According to HSE06-D3(BJ)//r2SCAN+rVV10, the reaction Mg* + 2 F* + CH3OH(g) → Mg vacancy + MgF(OCH3)(g) + HF(g) at a top Mg atom (originally bonded to 5 F) on MgF$_{2}$(110) facet (in-plane supercell area: 1.58 nm2) (remark: r2SCAN+rVV10 missed its lab check on which materials etch) has a ΔE$_{overall}$ per atom removed of 6.59 eV.
According to rev-vdW-DF2, an ordered monolayer of the sulfonic acid C4H10O3S (R-SO3H → RSO3* + ½ H2, R = butyl) on clean W(110) single-crystal surface (grafting density 4.04 molecules/nm², 2 per simulation cell) (remark: this kind of calculation missed its lab check; such changes were mostly too negative) has a ΔWF upon coating of -3.32 eV.
At the collision-limit rate theory on r2SCAN-D4//ωB97X-D3(BJ) level, the gas-phase ligand exchange Co(tmeda)Cl2 + AlH3 → CoH(tmeda)Cl + AlH2Cl (tmeda: tetramethylethylenediamine) (remark: not checked against measurements; no saddle was found, and the real rate may be far lower; the pair may be trapped as a complex) shows an upper-bound log₁₀[k$_{∞}$(100 °C)/(cm³ molec⁻¹ s⁻¹)] of -10.0, an upper-bound log₁₀[k$_{∞}$(200 °C)/(cm³ molec⁻¹ s⁻¹)] of -9.7, an upper-bound log₁₀[k$_{∞}$(300 °C)/(cm³ molec⁻¹ s⁻¹)] of -9.5 and an upper-bound log₁₀[k$_{∞}$(400 °C)/(cm³ molec⁻¹ s⁻¹)] of -9.4.
According to r²SCAN, a Zn atom (bonded to 3 O; to 4 O without the defect; 2.67 Å from the defect) at an O vacancy holding two H (charge +2; as one H on metal and a hydroxyl; the missing O was bonded to 2 In and 2 Zn; nearest metals In at 2.0 Å, Zn at 2.2 Å, In at 2.4 Å, Zn at 2.7 Å and Zn at 3.1 Å) in amorphous In-Ga-Zn oxide (In:Ga:Zn = 3:1:1) (remark: such values missed their lab check; a learned potential made the glass) has a zinc-67 quadrupolar coupling C_Q of 50.9 MHz and a quadrupolar asymmetry parameter η$_{Q}$ of 0.46.
At the RPBE at r2SCAN's lattice level, Mg on Al's site next to N on O's site in rhombohedral LaAlO3 in R-3c (charge +3, C1 symmetry, local vibrational mode: the highest of 2 found about its light atoms, mainly a stretch of O-N) (remark: its lab check passed, but had no case like this; the defect has a further local mode, which wasn't calculated) shows a harmonic frequency of 1054 1/cm.
According to r2SCAN+rVV10, an O atom (bonded to S, and to Al of the surface) of intact adsorbed MeSO3H on amorphous Al$_{2}$O$_{3}$ with 7.2 OH groups/nm² (surface coverage 0.90 nm⁻²) (remark: one small patch, and a learned potential made the glass; the surface is metastable, as it has a lower form; at best metastable, as a reacted form is lower) has a d_O-S of 1.48 Å, an adsorbate–surface O–Al bond length of 1.93 Å and a vertical offset Δz from the highest non-H atom of the pre-adsorption surface of -0.1 Å.
At the HSE06 ΔSCF on r2SCAN geometries level, the O atom (of those within 4 Å) whose 1s level changes most at an O vacancy (charge 0) in amorphous InGaZnO4 (cooled at 270 K/ps) (remark: not checked against measurements; a learned potential made the glass; some sites may ionize in a larger cell; some sites aren't minima in HSE06; some sites include a lasting rearrangement of the glass) shows an O 1s core-level binding energy shift relative to the O average in the defect-free film, averaged over the 3 sites bonded to 2 In and 2 Zn of -0.39 eV, a ΔE$_{B}$(O 1s) relative to the O average in the defect-free film (mean of the 4 sites coordinated to 3 In) of -0.78 eV and an O 1s ⟨ΔE$_{b}$⟩ over the 3 sites with bonds to 1 In, 1 Ga and 1 Zn (zero at the mean O binding energy of the film without defects) of 0.18 eV.
According to HSE06 ΔSCF on r2SCAN+rVV10 geometries, a Ga atom (bonded to H and 3 Cl) of intact adsorbed GaCl3 on Si(100)-(2×1) with the dangling bond of every dimer atom saturated by one H (surface coverage 0.85 nm⁻²) (remark: its lab check passed, but had no case like this; its calibration, in a metal, may not carry over; at best metastable, as a reacted form is lower) has a Ga 2p3/2 binding energy (referenced to the vacuum level of the adsorbate-free surface, calibrated to one measured line) of 1123.40 eV.
At the r²SCAN level, chromium replacing zirconium (CrZr) in m-ZrO$_{2}$ (total spin moment of 3 μB in the -1 charge state and 4 μB in the -2 charge state) (remark: such energies were too low in their lab check) shows a vertical photoionization energy for electron emission from charge state -2 of 2.22 eV.
According to r2SCAN ΔSCF on r2SCAN+rVV10 geometries, a C atom (in CH3N; bonded to 3 H and N) of the adsorbed product of the step NMe2* → NMe* + CH3* (earlier: NMe2 is adsorbed alone) on uncovered (0001) face of ruthenium (surface coverage 0.99 nm⁻²) (remark: its lab check passed, but had no case like this; the product may have lower forms) has a BE(C 1s) relative to the Fermi edge with single-line experimental calibration of 285.17 eV.
At the PBEsol level, antipolar orthorhombic (Pbca) Hf$_{0.5}$Zr$_{0.5}$O$_{2}$ with Al on 6.25% of cation sites, compensating vacancies on 1.56% and uncompensated vacancies on 1.56% of O sites (cell and ions relaxed to zero stress, single Hf$_{15}$Zr$_{15}$Al$_{2}$O$_{62}$ SQS cell) (remark: not checked against measurements) shows a short lattice constant of the pseudocubic cell of 4.989 Å, an intermediate pseudocubic lattice constant of 5.040 Å and a longest pseudocubic lattice constant of 5.203 Å.
At the HISS level, V_O defect in the interface region of a-Al$_{2}$O$_{3}$ on a-SiO$_{2}$ (0.1 Å deep in a-SiO$_{2}$ from interface 2, bonded to 1 Al and 1 Si, for E$_{F}$ at the valence band edge of a-Al$_{2}$O$_{3}$ and O$_{2}$ molecules as the reservoir) (remark: one site in one model; not converged with the cell's size; not checked against measurements) shows a formation energy (q = 0) of 5.79 eV.
According to binary-encounter-Bethe (BEB) theory on Hartree-Fock orbitals with an ωB97M-V threshold, gaseous SeMe(SH) (name: methyl(sulfanyl)selenium) (remark: not checked against measurements) has a total ionization cross section at an incident electron energy of 70 eV of 11.2 Å², a total ionization cross section at an incident electron energy of 100 eV of 10.5 Å², a total ionization cross section at an incident electron energy of 200 eV of 7.86 Å², a total ionization cross section at an incident electron energy of 500 eV of 4.41 Å² and a total ionization cross section at an incident electron energy of 1000 eV of 2.62 Å².
At the RPBE level, indium cluster containing 5 atoms, supported on molybdenum(110) (lowest-energy geometry found, no chemical reaction with the support) (remark: the same calculation in r2SCAN+rVV10 missed its lab check; a larger cell may hold a lower, longer shape) shows an E$_{b}$/n relative to isolated adatoms (positive = attractive) of 0.13 eV, an E_(N−1) + E$_{1}$ − E$_{N}$ (adsorbed clusters and isolated adatom) of 0.14 eV, a per-atom atomisation energy of the adsorbed cluster into gas-phase atoms, leaving the clean slab of 2.70 eV and a splitting energy into 3-atom + 2-atom adsorbed clusters of 0.22 eV.
At the r2SCAN ΔSCF on r2SCAN+rVV10 geometries level, an O atom (bonded to H and C, and to Hf of the surface) of intact adsorbed EtOH on amorphous HfO2 with 6.7 OH per nm² (coverage 0.84 per nm²) (remark: not checked against measurements; one small patch, and a learned potential made the glass) shows a core-level O 1s binding-energy shift (relative to O bonded to H and C in gaseous EtOH) of -0.71 eV, an initial-state part of the O 1s shift (relative to O bonded to H and C in gaseous EtOH) of 1.14 eV and a final-state (screening) part of the O 1s shift (relative to O bonded to H and C in gaseous EtOH) of -1.85 eV.
At the r2SCAN+rVV10 level, the reaction O-[C5H13O2Si]* + Hf(MeCp)2Me(OMe) → O-Hf(MeCp)2(OMe)* + [C5H13O2Si]Me (Hf(MeCp)2Me(OMe) = methoxo(methyl)bis(methylcyclopentadienyl)hafnium) at a full inhibitor layer of trimethoxy(propyl)silane (bound by Si(nPr)(OMe)3 + H* → SiC5H13O2* + CH4O; 2.8 per nm²) on amorphous SiO$_{2}$ with 4.1 OH/nm² (1.45 nm² periodic slab model) (remark: not checked against measurements; from a constrained structure, not a true saddle; one patch of a glass that a learned potential made; the slab has a lower form) shows an E$_{TS}$ relative to the separated reactants of 3.06 eV and an activation energy E$_{a}$ referenced to the adsorbed state of 3.76 eV.